Task: estimate the MACE-MPA-0 (machine-learned potential) result for YHfNO2 (Pmma).
Answer: lowest ω_opt(Γ) (< 0 if imaginary) -277.8 1/cm

Task: estimate the PBE result for ordered Sc₀.₂₅Ga₀.₂₅Al₀.₅N (Pm) (biaxially strained by -1.6% in the (001) plane).
Answer: lowest ω_opt(Γ) (< 0 if imaginary) 135.7 1/cm, ⟨ε_∞⟩ 5.515 and n_avg (long-wavelength limit, mean over directions) 2.348

Q: What does PBEsol give for ordered Sn₀.₅Si₀.₅ (F-43m) (biaxially strained by -4.5% in the (111) plane)?
A: The lowest ω_opt(Γ) (< 0 if imaginary) is 358.9 1/cm.

Q: What does PET-OMat-S (machine-learned potential) give for HfNbNi₂ (P4/mmm) (pressurized to 3 GPa)?
A: The lowest ω_opt(Γ) (< 0 if imaginary) is 96.35 1/cm.

Q: What does MACE-MPA-0 (machine-learned potential) give for Cd₂BiTaO₆ (R-3)?
A: The lowest ω_opt(Γ) (< 0 if imaginary) is -60.07 1/cm.

Task: estimate the r²SCAN result for YSn₃ (Fm-3m).
Answer: lowest ω_opt(Γ) (< 0 if imaginary) 62.59 1/cm

Task: estimate the rev-vdW-DF2 result for K₂PdCl₄ (P4/mmm) (biaxially strained by -0.75% in the (001) plane).
Answer: lowest ω_opt(Γ) (< 0 if imaginary) 87.59 1/cm

Task: estimate the PBEsol result for ZnPbSTe (R3m).
Answer: lowest ω_opt(Γ) (< 0 if imaginary) 40.99 1/cm

Task: estimate the MACE-MPA-0+D3(BJ) (machine-learned potential) result for ScGaO3 (Cm) (on the lattice of InGaO3).
Answer: lowest ω_opt(Γ) (< 0 if imaginary) 63.17 1/cm

Q: What does SevenNet-l3i5 (machine-learned potential) give for tetragonal SiS₂ (I-42d) (-1.5% [100] uniaxial strain)?
A: The lowest ω_opt(Γ) (< 0 if imaginary) is 102.9 1/cm.

Task: estimate the MACE-MPA-0 (machine-learned potential) result for LaRu2Ge2 (I4/mmm) (-1% biaxial strain in the (110) plane).
Answer: lowest ω_opt(Γ) (< 0 if imaginary) 73.79 1/cm

Q: What does SevenNet-l3i5 (machine-learned potential) give for Fe2Pt3Pd3 (P4mm)?
A: The lowest ω_opt(Γ) (< 0 if imaginary) is 66.34 1/cm.